Relaxed structures from a DFT study of these cases:
- a Si vacancy with added H near the interface of HfO2/SiO2 on Si(001)
- a Si vacancy near the interface of HfO2/SiO2 on Si(001)

They can include metastable forms and reference structures, such as a clean host or a free molecule. Learned potentials proposed many of the starting structures, and made any amorphous part.

A periodic cell (H5Hf33O130Si121, charge -1), relaxed in HSE06:
289
Lattice="10.8885 0 0 0 10.8885 0 1.0762 -0.3654 37.9438" pbc="T T T"
O 2.797 2.717 0.147
O 8.259 8.108 0.201
Si 3.978 3.834 0.309
Si 9.41 9.252 0.282
Si 1.543 1.717 0.434
Si 1.946 7.04 0.394
Si 7.147 6.966 0.509
Si 4.037 9.381 0.45
Si 7.446 1.786 0.603
Si 9.109 3.561 0.645
Si 2.761 0.043 1.643
Si 0.177 8.129 1.566
Si 8.418 -0.002 1.731
Si 5.602 2.765 1.682
Si 2.963 5.445 1.732
Si 8.238 5.378 1.82
Si 5.57 8.179 1.757
Si 10.93 2.745 1.865
Si 4.189 1.373 3.008
Si 9.711 6.786 3.023
Si 1.455 9.522 3.019
Si 1.49 4.146 3.086
Si 4.275 6.788 3.142
Si 6.962 9.559 3.066
Si 9.713 1.281 3.206
Si 6.851 4.098 3.177
Si 5.556 0.022 4.396
Si 2.834 2.724 4.41
Si 8.273 2.695 4.448
Si 2.842 8.178 4.393
Si 8.324 8.154 4.398
Si 0.137 5.472 4.455
Si 0.175 10.822 4.515
Si 5.567 5.455 4.56
Si 1.491 1.365 5.83
Si 6.908 1.354 5.797
Si 4.174 4.058 5.82
Si 9.646 4.08 5.79
Si 1.494 6.833 5.785
Si 6.976 6.828 5.838
Si 4.203 9.545 5.765
Si 9.651 9.493 5.823
Si 8.279 -0.004 7.148
Si 2.823 5.45 7.132
Si 5.575 8.209 7.148
Si 2.866 0.011 7.166
Si 5.566 2.713 7.16
Si 10.956 2.708 7.186
Si 8.312 5.428 7.19
Si 11.016 8.144 7.168
Si 4.225 1.365 8.533
Si 1.469 4.088 8.483
Si 6.912 4.074 8.536
Si 4.209 6.808 8.461
Si 9.669 6.799 8.55
Si 1.473 9.53 8.5
Si 6.946 9.556 8.54
Si 9.532 1.374 8.589
Si 10.97 -0.009 9.839
Si 2.919 2.827 9.826
Si 5.528 5.444 9.835
Si 2.842 8.133 9.823
Si 5.587 0.018 9.915
Si 11.006 5.4 9.881
Si 8.297 8.176 9.893
Si 8.063 2.656 10.046
Si 1.545 1.368 11.031
Si 9.597 4.028 11.2
Si 1.526 6.759 11.203
Si 6.925 6.774 11.2
Si 4.272 9.443 11.151
Si 4.449 3.943 11.254
Si 9.617 9.565 11.28
Si 6.538 1.366 11.626
Si 2.957 0.046 12.341
Si 11.063 2.647 12.403
Si 3.041 5.443 12.484
Si 8.315 5.452 12.566
Si 11.055 8.149 12.552
Si 5.668 8.165 12.613
Si 8.236 0.019 12.74
Si 4.598 1.226 13.563
H 6.234 3.19 13.562
Si 1.61 4.015 13.627
Si 1.68 9.529 13.679
Si 9.835 1.32 13.925
Si 9.741 6.76 13.928
Si 4.265 6.852 13.998
Si 7.149 4.191 14.18
Si 7.03 9.442 14.156
Si 2.873 2.486 14.848
Si 11.053 5.158 15.029
Si 0.696 0.177 15.078
Si 3.308 8.719 15.149
Si 5.077 10.363 15.118
Si 8.872 2.979 15.232
O 1.884 1.273 15.332
Si 5.889 5.808 15.337
Si 8.273 7.835 15.457
O 10.027 4.048 15.733
O 7.037 6.85 15.844
H 0.954 5.848 16.076
O 3.17 3.242 16.283
H 5.275 -0.004 16.505
O 8.318 2.168 16.549
O 2.552 8.647 16.648
O 0.474 10.368 16.561
O 5.123 5.438 16.733
O 8.979 8.098 16.936
Si 1.381 9.39 17.497
Si 2.671 3.322 17.819
O 6.582 3.592 17.834
Si 7.951 2.745 18.003
O 1.166 3.967 18.006
O 10.161 5.938 17.979
Si 5.368 4.627 18.087
Si 9.876 7.523 18.158
O 11.286 8.301 18.18
O 2.695 1.844 18.452
O 9.304 3.51 18.51
O 3.9 4.106 18.562
Si 10.613 4.501 18.593
O 2.06 10.217 18.721
O 7.503 1.575 19.005
O 5.954 5.533 19.3
Si 2.131 0.755 19.476
O 9.105 7.748 19.609
O 0.629 1.265 19.867
O 6.718 10.109 19.974
O 10.822 4.728 20.181
Si 7.586 0.578 20.252
O 9.179 0.278 20.436
O 3.002 0.652 20.833
Si 6.412 5.182 20.805
Si 10.453 1.046 21.03
O 7.865 4.555 21.095
Si 9.25 7.991 21.201
Hf 6.041 8.811 21.272
O 5.316 4.161 21.463
O 6.397 6.661 21.495
O 10.385 8.967 21.63
O 7.13 1.22 21.654
O 3.296 5.785 21.669
Hf 9.783 4.486 21.769
O 10.086 2.428 21.878
O 4.196 8.255 21.886
O 7.89 8.547 22.007
O 9.372 6.582 22.058
O 1.6 7.731 22.144
O 2.872 3.183 22.178
Si 3.919 4.392 22.201
O 11.108 0.302 22.317
Si 3.059 7.214 22.367
O 5.479 10.259 22.572
Hf 3.16 1.07 22.749
O 11.307 4.82 23.141
Hf 0.741 9.261 23.123
Hf 7.611 6.633 23.299
O 2.642 9.991 23.265
Hf 6.612 0.862 23.526
O 4.915 1.942 23.566
O 1.619 1.845 23.723
O 6.499 5.023 23.833
Hf 10.47 1.57 23.926
O 3.869 4.622 23.856
O 8.884 4.881 23.94
O 8.441 2.001 24.007
O 3.381 7.233 24.041
O 5.917 7.617 24.043
Hf 4.483 9.21 24.115
Hf 1.872 3.852 24.177
Hf 10.446 6.054 24.715
O 11.49 7.852 24.652
O 10.668 10.64 24.723
O 8.745 7.452 24.77
O 6.243 10.171 24.9
Hf 7.534 3.627 25.013
Hf 5.073 5.94 24.994
O 3.737 0.35 25.081
O 11.028 3.079 25.255
O 1.395 5.506 25.45
O 6.599 1.697 25.525
Hf 4.559 2.204 25.703
O 2.738 3.027 25.895
O 5.613 4.026 25.938
Hf 2.18 7.336 26.008
O 3.73 8.793 26.018
O 6.714 6.293 26.338
O 3.775 6.043 26.507
O 8.634 9.782 26.515
O 9.807 6.017 26.595
Hf 6.854 -0.224 26.756
Hf 8.324 7.593 26.772
Hf 10.553 10.451 26.78
O 1.48 0.79 26.859
O 8.006 3.773 26.915
O 1.303 9.14 26.87
Hf 3.045 10.488 26.909
O 9.948 1.474 27.05
Hf 0.953 2.726 27.157
O 4.713 0.924 27.353
O 6.522 8.852 27.57
Hf 6.526 4.933 27.897
O 9.993 7.946 28.017
O 1.961 6.919 28.063
O 7.276 1.158 28.188
O 10.403 3.932 28.201
O 2.253 3.8 28.32
Hf 8.89 2.517 28.386
O 4.921 3.705 28.473
Hf 3.395 5.481 28.494
O 8.045 6.188 28.542
Hf 9.975 5.875 28.743
O 5.23 6.418 28.848
O 2.791 9.733 28.879
O 10.638 10.342 28.862
Hf 0.847 8.526 28.976
Hf 5.604 1.898 29.206
O 0.926 1.883 29.359
O 7.307 3.479 29.413
Hf 5.77 8.357 29.392
O 5.414 10.514 29.661
O 3.733 1.531 29.897
O 11.079 6.95 30.108
Hf 2.356 2.989 30.206
O 9.277 1.884 30.271
O 2.897 5.122 30.374
O 7.376 8.227 30.379
Hf 3.618 10.391 30.532
Hf 10.896 0.497 30.583
O 9.546 4.66 30.759
O 4.423 8.508 30.905
O 0.902 9.371 30.884
O 5.853 2.511 31.251
Hf 7.931 3.255 31.406
O 1.942 0.861 31.601
O 1.064 3.701 31.668
Si 7.715 8.413 31.945
Si 10.584 4.509 31.977
O 3.509 3.402 32.06
O 7.068 4.931 32.092
Hf 11.162 7.88 32.15
O 9.174 7.847 32.186
O 9.881 0.105 32.276
O 2.4 7.23 32.26
O 7.473 9.957 32.329
Si 4.825 2.609 32.518
Hf 2.52 5.203 32.464
O 7.819 1.712 32.623
O 11.245 5.827 32.615
O 3.203 9.853 32.703
O 6.512 7.597 32.762
Si 8.415 0.256 32.933
O 4.24 1.127 32.869
O 4.729 5.968 32.945
Si 2.731 0.486 32.996
Hf 4.054 7.969 32.972
O 9.772 3.607 33.087
Si 6.376 5.948 33.102
O 5.41 3.312 33.864
O 11.156 8.723 33.94
O 1.9 0.788 34.307
O 2.44 5.224 34.419
O 7.171 5.842 34.516
O 8.257 0.08 34.553
Si 9.971 3.442 34.753
O 3.411 7.63 34.82
O 11.492 2.884 35.093
O 9.238 7.456 35.249
O 3.463 2.517 35.333
O 8.771 2.511 35.252
O 9.61 4.911 35.302
Si 5.086 2.784 35.393
Si 2.433 6.469 35.449
Si 10.728 8.139 35.376
O 6.182 1.566 35.509
Si 1.932 1.943 35.46
Si 8.46 6.058 35.497
Si 7.794 1.248 35.571
O 11.812 6.992 35.71
O 5.398 3.774 36.644
O 10.768 9.203 36.626
O 1.832 1.242 36.909
O 2.834 5.901 36.912
O 7.824 5.993 36.982
O 8.12 0.802 37.072
H 10.64 3.597 37.241
H 5.754 9.589 37.178
O 4.025 7.89 37.914

A periodic cell (H5Hf33O130Si121, charge -2, net moment 1 μB), relaxed in HSE06:
289
Lattice="10.8885 0 0 0 10.8885 0 1.0762 -0.3654 37.9438" pbc="T T T"
O 2.848 2.718 0.117
O 8.313 8.104 0.174
Si 4.023 3.841 0.298
Si 9.454 9.259 0.275
Si 1.594 1.722 0.432
Si 1.997 7.052 0.389
Si 4.092 9.383 0.437
Si 7.196 6.973 0.509
Si 7.499 1.793 0.593
Si 9.165 3.567 0.629
Si 2.82 0.047 1.633
Si 0.233 8.144 1.554
Si 8.472 0.009 1.722
Si 5.66 2.777 1.664
Si 3.018 5.455 1.722
Si 8.298 5.384 1.808
Si 5.625 8.191 1.753
Si 0.098 2.757 1.858
Si 4.261 1.38 2.99
Si 9.774 6.793 3.009
Si 1.516 9.528 3.012
Si 1.552 4.155 3.079
Si 4.334 6.794 3.134
Si 7.022 9.569 3.059
Si 9.774 1.287 3.197
Si 6.912 4.102 3.164
Si 5.62 0.031 4.391
Si 2.917 2.738 4.388
Si 8.337 2.703 4.439
Si 0.204 5.487 4.447
Si 2.903 8.184 4.39
Si 8.392 8.165 4.381
Si 5.633 5.462 4.546
Si 0.242 10.834 4.505
Si 1.59 1.372 5.796
Si 6.973 1.363 5.792
Si 4.239 4.079 5.816
Si 9.72 4.089 5.776
Si 1.558 6.843 5.791
Si 7.044 6.837 5.813
Si 4.271 9.547 5.76
Si 9.72 9.498 5.811
Si 8.353 0 7.133
Si 11.082 2.727 7.136
Si 2.897 5.472 7.147
Si 5.646 8.204 7.133
Si 2.936 0.015 7.161
Si 5.627 2.727 7.15
Si 8.382 5.448 7.166
Si 11.083 8.158 7.174
Si 4.293 1.371 8.525
Si 9.696 1.375 8.5
Si 1.552 4.1 8.496
Si 6.99 4.092 8.502
Si 4.287 6.824 8.487
Si 9.731 6.808 8.548
Si 1.553 9.531 8.513
Si 7.002 9.557 8.516
Si 11.049 -0.006 9.848
Si 2.981 2.811 9.845
Si 5.593 5.423 9.848
Si 5.69 0.052 9.889
Si 8.268 2.67 9.881
Si 11.087 5.431 9.887
Si 2.94 8.179 9.866
Si 8.346 8.183 9.884
Si 1.6 1.374 11.076
Si 9.662 4.054 11.173
Si 1.594 6.791 11.228
Si 6.955 6.798 11.196
Si 4.336 9.552 11.201
Si 4.498 3.93 11.287
Si 9.659 9.572 11.28
Si 6.8 1.514 11.366
Si 11.074 2.654 12.412
Si 3.024 0.133 12.458
Si 3.055 5.413 12.514
Si 8.331 5.453 12.542
Si 5.675 8.179 12.617
Si 11.093 8.176 12.574
Si 8.224 0.051 12.668
H 6.168 3.159 13.569
Si 1.602 3.999 13.675
Si 1.681 9.599 13.71
Si 4.484 1.377 13.825
Si 9.782 1.323 13.897
Si 9.728 6.787 13.914
Si 4.247 6.867 13.998
Si 7.112 4.192 14.115
Si 6.975 9.511 14.14
Si 2.715 2.412 14.986
Si 11.015 5.172 15.023
Si 0.579 0.182 15.122
Si 8.824 3.004 15.196
Si 3.277 8.721 15.173
Si 5.015 10.393 15.191
Si 5.886 5.817 15.307
Si 8.24 7.883 15.426
O 1.56 1.397 15.593
O 9.979 4.064 15.727
O 7.017 6.88 15.82
H 0.895 5.849 16.096
O 3.087 3.275 16.354
O 8.252 2.208 16.525
O 11.218 10.254 16.548
H 5.309 10.72 16.625
O 5.141 5.423 16.719
O 2.485 8.61 16.665
O 8.938 8.119 16.932
Si 1.303 9.355 17.486
Si 2.612 3.366 17.876
O 6.502 3.548 17.918
Si 7.896 2.735 17.991
O 10.066 5.939 17.991
O 1.1 3.986 18.063
Si 5.322 4.639 18.088
Si 9.811 7.53 18.154
O 11.238 8.276 18.239
O 9.237 3.505 18.53
O 2.675 1.905 18.554
O 3.841 4.185 18.596
Si 10.535 4.51 18.597
O 1.989 10.247 18.673
O 7.506 1.52 18.972
O 5.929 5.556 19.297
Si 2.069 0.753 19.469
O 9.036 7.752 19.619
O 0.564 1.254 19.867
O 6.675 10.092 19.978
Si 7.543 0.564 20.242
O 10.745 4.748 20.191
O 9.125 0.249 20.487
O 2.921 0.603 20.844
Si 6.368 5.179 20.796
Si 10.406 1.031 21.04
O 7.815 4.551 21.12
Si 9.202 7.983 21.204
Hf 6.001 8.79 21.261
O 5.272 4.154 21.453
O 6.348 6.65 21.51
O 7.064 1.227 21.633
O 3.248 5.775 21.675
O 10.336 8.953 21.651
Hf 9.732 4.475 21.773
O 10.048 2.416 21.891
O 4.158 8.244 21.911
O 7.841 8.535 22.019
O 9.33 6.575 22.071
O 2.831 3.169 22.174
Si 3.878 4.379 22.193
O 1.56 7.722 22.154
O 11.078 0.293 22.325
Si 3.017 7.201 22.376
O 5.444 10.242 22.567
Hf 3.114 1.051 22.736
O 11.269 4.81 23.146
Hf 0.702 9.252 23.128
Hf 7.572 6.617 23.299
O 2.605 9.978 23.282
Hf 6.573 0.852 23.506
O 4.873 1.925 23.559
O 1.586 1.834 23.729
O 6.461 5.003 23.836
Hf 10.436 1.56 23.928
O 3.835 4.604 23.852
O 8.404 1.987 24.003
O 8.847 4.871 23.955
O 3.341 7.214 24.05
O 5.879 7.598 24.058
Hf 4.453 9.193 24.11
Hf 1.837 3.841 24.173
Hf 10.414 6.046 24.711
O 11.456 7.844 24.662
O 10.636 10.631 24.729
O 8.71 7.442 24.772
O 6.216 10.159 24.891
Hf 7.501 3.612 25.012
Hf 5.038 5.92 24.994
O 3.711 0.335 25.089
O 10.998 3.068 25.259
O 6.564 1.684 25.516
O 1.363 5.496 25.45
Hf 4.526 2.189 25.691
O 2.708 3.018 25.895
O 5.581 4.011 25.945
Hf 2.151 7.324 26.006
O 3.703 8.778 26.02
O 6.687 6.279 26.34
O 3.745 6.029 26.51
O 8.608 9.774 26.515
O 9.78 6.01 26.596
Hf 6.827 -0.23 26.743
Hf 8.297 7.583 26.768
Hf 10.528 10.438 26.781
O 1.457 0.779 26.862
O 7.98 3.761 26.913
O 1.279 9.13 26.873
Hf 3.023 10.475 26.909
O 9.928 1.462 27.052
Hf 0.934 2.717 27.155
O 4.689 0.918 27.352
O 6.495 8.846 27.562
Hf 6.505 4.923 27.898
O 9.97 7.941 28.015
O 1.937 6.91 28.065
O 7.256 1.151 28.178
O 10.382 3.924 28.197
O 2.233 3.796 28.32
Hf 8.869 2.508 28.381
O 4.9 3.701 28.487
Hf 3.375 5.477 28.495
O 8.023 6.178 28.544
Hf 9.955 5.868 28.738
O 5.211 6.415 28.847
O 2.773 9.722 28.88
O 10.618 10.335 28.865
Hf 0.827 8.518 28.974
Hf 5.588 1.889 29.202
O 0.916 1.877 29.361
O 7.293 3.472 29.411
Hf 5.759 8.351 29.389
O 5.401 10.507 29.66
O 3.719 1.52 29.896
O 11.061 6.941 30.104
Hf 2.348 2.983 30.203
O 9.264 1.876 30.266
O 2.884 5.115 30.376
O 7.368 8.227 30.373
Hf 3.603 10.382 30.531
Hf 10.886 0.49 30.581
O 9.54 4.65 30.757
O 4.413 8.5 30.899
O 0.894 9.362 30.881
O 5.846 2.501 31.244
Hf 7.923 3.248 31.403
O 1.934 0.849 31.602
O 1.058 3.69 31.667
Si 7.711 8.41 31.939
Si 10.578 4.498 31.974
O 3.506 3.394 32.059
O 7.067 4.928 32.088
Hf 11.16 7.87 32.148
O 9.17 7.845 32.179
O 9.875 0.102 32.274
O 2.398 7.218 32.255
O 7.469 9.953 32.325
Si 4.822 2.6 32.516
Hf 2.514 5.192 32.468
O 7.811 1.706 32.619
O 11.242 5.817 32.61
O 3.199 9.843 32.699
O 6.51 7.592 32.757
Si 8.409 0.252 32.933
O 4.238 1.116 32.859
O 4.732 5.961 32.947
Si 2.728 0.477 32.996
Hf 4.053 7.959 32.969
O 9.771 3.597 33.084
Si 6.38 5.944 33.104
O 5.421 3.301 33.853
O 11.165 8.719 33.93
O 1.908 0.782 34.31
O 2.445 5.223 34.418
O 8.258 0.075 34.549
O 7.184 5.843 34.512
Si 9.982 3.437 34.753
O 3.412 7.63 34.812
O 11.506 2.88 35.079
O 8.783 2.504 35.245
O 9.251 7.457 35.234
O 3.477 2.52 35.314
O 9.621 4.91 35.29
Si 5.101 2.784 35.39
Si 10.74 8.141 35.373
O 6.194 1.562 35.507
Si 1.948 1.943 35.461
Si 8.475 6.06 35.495
Si 2.442 6.468 35.452
Si 7.806 1.243 35.576
O 11.818 6.987 35.7
O 5.425 3.787 36.623
O 10.796 9.212 36.609
O 1.864 1.246 36.909
O 2.857 5.909 36.908
O 7.849 6 36.98
O 8.149 0.797 37.068
H 10.695 3.602 37.224
H 5.809 9.588 37.162
O 4.086 7.889 37.886

A periodic cell (H5Hf33O130Si121, charge -3), relaxed in HSE06:
289
Lattice="10.8885 0 0 0 10.8885 0 1.0762 -0.3654 37.9438" pbc="T T T"
O 2.929 8.288 0.013
O 2.779 2.744 0.234
Si 3.961 3.862 0.334
O 8.233 8.13 0.264
Si 9.387 9.271 0.291
Si 1.926 7.059 0.387
Si 1.524 1.739 0.479
Si 7.114 6.985 0.518
Si 4.023 9.409 0.469
Si 7.424 1.798 0.612
Si 9.09 3.577 0.668
Si 0.16 8.146 1.57
Si 8.405 0.019 1.748
Si 2.747 0.063 1.67
Si 5.588 2.787 1.699
Si 2.941 5.475 1.746
Si 8.212 5.396 1.832
Si 5.55 8.201 1.778
Si 10.905 2.766 1.902
Si 4.177 1.395 3.025
Si 9.692 6.805 3.028
Si 1.437 9.535 3.029
Si 1.473 4.172 3.102
Si 6.947 9.58 3.079
Si 9.692 1.298 3.23
Si 6.833 4.116 3.193
Si 4.253 6.81 3.157
Si 5.541 0.041 4.408
Si 2.817 2.745 4.421
Si 2.823 8.198 4.406
Si 8.308 8.171 4.406
Si 8.254 2.714 4.463
Si 11.005 5.494 4.466
Si 0.161 10.836 4.525
Si 5.547 5.473 4.569
Si 1.474 1.383 5.838
Si 6.891 1.371 5.809
Si 4.157 4.076 5.83
Si 9.628 4.098 5.799
Si 6.959 6.842 5.845
Si 1.477 6.852 5.793
Si 9.637 9.508 5.83
Si 4.187 9.564 5.773
Si 2.806 5.469 7.137
Si 2.853 0.031 7.173
Si 8.266 0.012 7.152
Si 5.549 2.729 7.168
Si 10.936 2.724 7.191
Si 8.293 5.441 7.199
Si 5.559 8.223 7.151
Si 11.001 8.16 7.175
Si 4.212 1.382 8.541
Si 1.452 4.104 8.48
Si 6.89 4.088 8.546
Si 4.196 6.821 8.465
Si 9.655 6.813 8.55
Si 1.46 9.547 8.5
Si 6.935 9.566 8.536
Si 9.512 1.391 8.596
Si 10.954 0.005 9.835
Si 2.906 2.853 9.821
Si 5.507 5.455 9.846
Si 2.827 8.149 9.82
Si 5.581 0.025 9.909
Si 10.99 5.415 9.878
Si 8.283 8.185 9.89
Si 8.041 2.672 10.056
Si 1.532 1.389 11.012
Si 4.273 9.448 11.142
Si 9.578 4.05 11.196
Si 1.506 6.779 11.196
Si 6.917 6.783 11.2
Si 4.424 3.959 11.266
Si 9.607 9.572 11.272
Si 6.539 1.347 11.633
Si 2.958 0.069 12.301
Si 11.045 2.662 12.381
Si 3.022 5.469 12.468
Si 11.042 8.164 12.543
Si 8.311 5.474 12.575
Si 5.668 8.172 12.615
Si 8.237 0.013 12.738
Si 4.595 1.249 13.526
H 6.233 3.216 13.517
Si 1.585 4.039 13.592
Si 1.689 9.548 13.628
Si 9.83 1.33 13.903
Si 9.735 6.785 13.939
Si 4.266 6.848 13.989
Si 7.144 4.194 14.173
Si 7.032 9.446 14.163
Si 2.86 2.524 14.808
Si 0.704 0.189 15.028
Si 11.044 5.167 15.021
Si 3.31 8.727 15.098
Si 5.071 10.384 15.085
Si 8.858 2.972 15.225
O 1.894 1.287 15.277
Si 5.882 5.795 15.346
Si 8.271 7.845 15.49
O 10.014 4.05 15.688
O 7.026 6.854 15.817
H 0.951 5.847 16.067
O 3.14 3.324 16.21
H 5.247 0.028 16.468
O 8.309 2.148 16.523
O 11.345 10.344 16.477
O 2.535 8.628 16.566
O 5.147 5.414 16.74
O 8.951 8.091 16.969
Si 1.37 9.373 17.427
Si 2.653 3.35 17.765
O 6.572 3.53 17.816
Si 7.962 2.712 18.003
O 1.163 4.008 17.974
O 10.148 5.938 17.976
Si 5.385 4.593 18.103
O 11.296 8.278 18.105
Si 9.879 7.52 18.19
O 2.647 1.831 18.268
O 9.312 3.509 18.438
O 3.901 4.074 18.526
Si 10.605 4.503 18.61
O 2.053 10.223 18.605
O 7.584 1.527 18.997
Si 2.13 0.765 19.349
O 5.982 5.491 19.297
O 9.191 7.781 19.65
O 0.641 1.274 19.776
O 6.808 10.053 19.901
Si 7.657 0.509 20.248
O 10.797 4.687 20.185
O 9.257 0.221 20.438
O 3.076 0.671 20.632
Si 6.416 5.133 20.826
Si 10.536 1.009 21.008
O 7.858 4.457 21.042
O 4.183 8.152 21.19
Hf 6.041 8.768 21.194
Si 9.272 7.965 21.273
O 5.289 4.118 21.426
O 3.247 5.754 21.531
O 6.417 6.596 21.523
O 7.161 1.143 21.629
Hf 9.747 4.428 21.799
O 10.353 8.953 21.805
O 10.126 2.367 21.856
O 9.384 6.516 22.038
O 1.695 7.833 22.004
O 7.889 8.476 22.01
O 2.83 3.181 22.062
Si 3.869 4.396 22.12
Si 3.17 7.274 22.093
O 11.329 0.294 22.227
Hf 3.104 1.081 22.56
O 5.518 10.093 22.56
O 11.295 4.764 23.106
Hf 0.875 9.242 23.14
Hf 7.612 6.637 23.346
O 2.803 10.038 23.254
Hf 6.621 0.8 23.516
O 4.806 1.748 23.464
O 1.679 1.83 23.722
O 3.609 7.32 23.71
O 3.846 4.617 23.772
O 6.483 4.996 23.804
Hf 10.515 1.547 23.929
O 8.88 4.837 23.914
O 8.472 1.958 23.992
O 6.003 7.615 24.133
Hf 1.887 3.838 24.154
Hf 4.561 9.255 24.268
O 11.569 7.829 24.627
Hf 10.463 6.019 24.672
O 8.847 7.412 24.743
O 10.798 10.639 24.707
O 6.434 10.123 24.866
Hf 7.492 3.594 25.014
Hf 5.062 5.921 24.96
O 11.041 3.02 25.242
O 3.991 0.166 25.311
O 6.525 1.738 25.396
O 1.425 5.475 25.369
Hf 4.515 2.184 25.709
O 2.71 3.046 25.868
O 5.56 4.01 25.92
O 3.626 8.619 25.971
Hf 2.109 7.265 26.117
O 6.789 6.219 26.287
O 3.738 6.002 26.472
O 8.771 9.711 26.506
O 9.945 5.958 26.579
Hf 8.458 7.578 26.781
Hf 10.639 10.425 26.789
Hf 6.802 10.49 26.813
O 7.979 3.718 26.91
O 1.63 0.747 26.987
O 1.349 9.089 26.986
O 10.021 1.437 27.059
Hf 3.259 10.34 27.067
Hf 1.005 2.642 27.165
O 4.564 1.292 27.484
O 6.936 8.619 27.655
Hf 6.564 4.993 27.904
O 7.237 1.112 28.122
O 1.907 6.823 28.113
O 10.076 7.855 28.065
O 10.4 3.852 28.226
Hf 8.862 2.446 28.346
O 2.256 3.768 28.345
Hf 3.468 5.446 28.515
O 4.935 3.883 28.575
O 8.147 6.076 28.566
Hf 10.071 5.809 28.738
O 5.203 6.555 28.764
O 10.648 10.304 28.883
Hf 0.868 8.502 29.045
O 2.839 9.657 29.052
Hf 5.571 1.909 29.195
Hf 5.624 8.569 29.189
O 0.9 1.867 29.447
O 7.288 3.415 29.405
O 5.414 -0.177 29.827
O 3.704 1.61 30.012
Hf 2.314 3.014 30.236
O 11.095 6.908 30.187
O 9.215 1.828 30.263
O 7.221 8.394 30.303
O 2.876 5.146 30.395
Hf 10.85 0.477 30.599
Hf 3.626 10.477 30.658
O 9.528 4.609 30.826
O 11.705 9.368 30.948
O 4.459 8.604 30.987
O 5.825 2.564 31.304
Hf 7.89 3.244 31.375
O 1.892 0.852 31.69
O 1.048 3.742 31.729
Si 7.613 8.485 31.841
Si 10.554 4.51 32.05
O 3.468 3.443 32.125
O 7.074 4.939 32.115
O 9.082 7.912 32.098
Hf 11.06 7.872 32.144
O 9.848 0.126 32.329
O 2.367 7.258 32.275
O 7.41 10.001 32.365
Si 4.786 2.645 32.544
Hf 2.484 5.242 32.462
O 7.806 1.756 32.682
O 11.176 5.844 32.699
O 6.486 7.617 32.733
O 3.183 9.878 32.819
O 4.19 1.172 32.942
Hf 4.053 7.991 32.923
Si 8.375 0.28 32.95
O 4.715 5.979 32.959
Si 2.687 0.503 33.072
Si 6.364 5.982 33.079
O 9.789 3.598 33.183
O 5.375 3.334 33.911
O 11.097 8.731 33.959
O 1.864 0.816 34.393
O 2.412 5.246 34.441
O 7.148 5.883 34.523
O 8.219 0.1 34.586
Si 9.952 3.46 34.819
O 3.417 7.658 34.844
O 11.471 2.919 35.212
O 9.22 7.466 35.311
O 3.44 2.542 35.431
O 8.767 2.522 35.358
Si 5.062 2.811 35.42
O 9.567 4.921 35.388
Si 2.436 6.509 35.437
Si 10.712 8.149 35.388
Si 1.908 1.975 35.522
Si 8.42 6.078 35.508
Si 7.77 1.263 35.598
O 6.159 1.599 35.58
O 11.817 7.036 35.769
O 5.375 3.801 36.688
O 10.733 9.223 36.652
O 2.831 5.924 36.921
O 1.81 1.26 36.978
O 7.768 6.031 37.004
O 8.08 0.788 37.111
H 5.745 9.619 37.205
H 10.655 3.638 37.29
